Mo2ReS6 [P3m1], at 2 GPa; PBEsol; electronic density of states near the Fermi level (within about 0.2 eV): 0.406 states/eV per atom
GeSbScTe4, atomically thin sheet; PBEsol (remark: doubtful); ionization energy: 5.8 eV
PdNiAu2Sn4 [P-3m1]; PBEsol; length of lattice vector a: 4.129 Å; lattice parameter c: 10.85 Å; density ρ: 10.72 g/cm³; average nearest-neighbor distance: 2.661 Å; minimum first-shell distance around Sn: 2.633 Å; d_max from Sn to its first coordination shell: 2.815 Å
HfZr3O8 [Pmm2]; HSE06+D3(BJ); theoretical band gap Eg: 5.8 eV
cinnabar-type HgSe, on the lattice of HgS; PBEsol; theoretical lowest direct band-gap energy E_dir: 0.637 eV [experimental value: unstrained HgSe (F-43m): band gap = 0.0 eV (zero-gap material)]
GeSb2Se2Te2, sheet; TPSS (remark: doubtful); electron affinity (EA): 5.2 eV
monoclinic AlGaIn2O6 [Cm], +3% biaxial strain in the (001) plane; PBEsol; theoretical lowest direct band-gap energy E_dir: 1.100 eV
Sr2ZrSnO6 [I4/m], -2.4% biaxial strain in the (100) plane; PBEsol; cell volume per atom: 13 Å³ per atom
Al2BN3, atomically thin sheet, +2% biaxial strain in its plane; PBE+D3; electron affinity (EA): 1.8 eV
tetragonal Mg2Sb4SiSn [I-4]; rev-vdW-DF2; harmonic average of the effective mass of holes over crystal directions: 0.128 m_0
defect chalcopyrite CdGa2Te4; PBE0@PBE; theoretical lowest direct band-gap energy E_dir: 2.621 eV
cubic CaF2 [Fm-3m]; PBE+D3(BJ); theoretical band gap Eg: 7.4 eV [experimental value: band gap = 11.8 eV (indirect)]
Bi2Te3, atomically thin sheet; r2SCAN; length of lattice vector a: 4.405 Å; average nearest-neighbor distance: 3.106 Å; vertical distance between the top and bottom atoms: 7.538 Å
monoclinic AuInS3 [C2/c], -1.2% biaxial strain in the (100) plane; PBE; cell volume per atom: 23 Å³ per atom
tetragonal BaO9Sr2Ti3 [P4/mmm], +3% uniaxial strain along [110]; PBEsol; harmonic average of the effective mass of holes over crystal directions: 1.176 m_0; E_strain: 9.139 meV/atom; uniaxial stress σ (positive in tension): 8.238 GPa
LaAs2FeO6 [R3], on the lattice of LaSb2FeO6; PBEsol; average nearest-neighbor distance: 1.905 Å; average As-site bond length (3 nearest neighbors): 1.844 Å
trigonal Se3Te3VZr2 [P3m1]; PBE; magnetization M: 0.1 μ_B/atom
full-Heusler Co2GaMn, at 8 GPa; PBE; cell volume per atom: 11 Å³ per atom
TeZn; PBE0; theoretical band gap Eg: 2.5 eV [experimental value: band gap = 2.25 eV (sphalerite, at Γ)]
orthorhombic AlGaNP [Pmm2]; WC; theoretical band gap Eg: 0.0 eV
hexagonal La2Pb [P63/mmc]; PBE; lowest optical-branch frequency at the BZ center (negative for an imaginary mode): 20.62 cm-1
orthorhombic AgAu2Sn [Pmm2]; LDA; electronic density of states near the Fermi level (within about 0.2 eV): 0.283 states/eV per atom
rock-salt HgTe [Fm-3m]; r²SCAN+rVV10; heat of formation: -0.1 eV/atom [experimental value: HgTe (cubic, F-43m): formation enthalpy = -32.2 kJ/mol (298 K)]
trigonal Ag2AuSn [P3m1], +1% biaxial strain in the (0001) plane; RPBE; average electron speed at the Fermi level: 10.14 10⁵ m/s